Q: What does DFT (r2SCAN) give for the (010) face of Hf2Nb2CN2 (#44) (thickness t = 11.1 Å)?
A: The density of states N(E) averaged over approximately E_F ± 0.2 eV is 0.370 states/eV per atom.

Task: estimate the hybrid DFT (HSE06) result for the (11-20) face of SrPdSb (#187) (thickness t = 11.3 Å).
Answer: density of states N(E) averaged over approximately E_F ± 0.2 eV 0.454 states/eV per atom

Q: What does HISS give for HfTa5Mo4 (P4/mmm)?
A: The density of states N(E) averaged over approximately E_F ± 0.2 eV is 0.749 states/eV per atom.

Q: What does DFT (r2SCAN) give for a (110) film of LaY4Au5 (~10 Å thick, outermost Au replaced by Cu)?
A: The density of states N(E) averaged over approximately E_F ± 0.2 eV is 0.891 states/eV per atom.

Task: estimate the hybrid DFT (HSE06) result for the (110) face of Ta3W4Mo (#123) (thickness t = 4.5 Å).
Answer: density of states N(E) averaged over approximately E_F ± 0.2 eV 1.025 states/eV per atom

Task: estimate the rev-vdW-DF2 result for the (10-10) face of Sc3Pt2Ag3 (#189) (thickness t = 12.5 Å).
Answer: density of states N(E) averaged over approximately E_F ± 0.2 eV 0.662 states/eV per atom

Q: What does vdW-DF2 give for the (110) face of Co2PtPd (#123) (thickness t = 9.3 Å)?
A: The density of states N(E) averaged over approximately E_F ± 0.2 eV is 1.378 states/eV per atom, the spin polarization P close to the Fermi level is -72.96 % and the largest atomic spin magnetic moment is 2.014 μB.

Q: What does HSEsol give for BaMg2AgSi (#107)?
A: The density of states N(E) averaged over approximately E_F ± 0.2 eV is 0.376 states/eV per atom.

Task: estimate the hybrid DFT (HSE06) result for the (100) surface of SrIn8 (I4/mmm) (14.7 Å film) (remark: doubtful).
Answer: density of states N(E) averaged over approximately E_F ± 0.2 eV 0.306 states/eV per atom

Task: estimate the r²SCAN+D3(BJ) result for a sheet of MgSc2Br6 (C2/m) (1 layer).
Answer: density of states N(E) averaged over approximately E_F ± 0.2 eV 0.649 states/eV per atom

Q: What does DFT (r2SCAN) give for the (10-11) face of SrLa2 (#164) (thickness t = 15.5 Å)?
A: The density of states N(E) averaged over approximately E_F ± 0.2 eV is 1.548 states/eV per atom.

Task: estimate the r²SCAN-L result for the (001) face of CaPd4Ge2 (#136) (thickness t = 5.8 Å).
Answer: density of states N(E) averaged over approximately E_F ± 0.2 eV 0.396 states/eV per atom

Task: estimate the vdW-DF-cx result for the (100) face of AgAl3 (#59) (thickness t = 5.8 Å).
Answer: density of states N(E) averaged over approximately E_F ± 0.2 eV 0.301 states/eV per atom

Task: estimate the hybrid DFT (HSE06) result for RhNi2Te6 (#162).
Answer: density of states N(E) averaged over approximately E_F ± 0.2 eV 0.275 states/eV per atom

Task: estimate the optB88-vdW result for the (010) face of TiMoAl2 (#44) (thickness t = 8.4 Å).
Answer: density of states N(E) averaged over approximately E_F ± 0.2 eV 0.733 states/eV per atom

Q: What does DFT (PBEsol) give for CrRu5Si4 (#123) (remark: not the ground state)?
A: The density of states N(E) averaged over approximately E_F ± 0.2 eV is 0.414 states/eV per atom, the G_VRH is 124.4 GPa, the VRH Young's modulus is 319.0 GPa, the elastic stiffness constant C11 is 445.2 GPa, the elastic stiffness constant C12 is 80.87 GPa and the elastic stiffness constant C13 is 178.6 GPa.